First-principles data

- α-cristobalite SiO2(101) with 4.9 single silanols per nm², band of the rock of CH3 bonded to Hf (the lower in wavenumber of 2 such; one mode per cell) at the reacting site after the step O-H* + HfCp2Me2 → O-Hf(C5H5)2Me* + CH4, 1.6 nm² cell: rev-vdW-DF2 (remark: such values missed their lab check in r2SCAN+rVV10; the product may have lower forms; less sure, as it couples to atoms that were held) ω_harm 577 cm⁻¹